Simulation summary

[r2SCAN+rVV10 and r2SCAN] As1 In3 Se2 Te1 in #8: frequency of the most intense IR-active phonon = 155 cm⁻¹, intensity of the strongest IR band = 216 km/mol, total intensity of the IR-active modes = 1216 km/mol, highest polar longitudinal optical phonon frequency = 247 cm⁻¹
[r2SCAN+U+rVV10 and HSE06] FeC4O4·2H2O in #148: highest polar longitudinal optical phonon frequency = 3419 cm⁻¹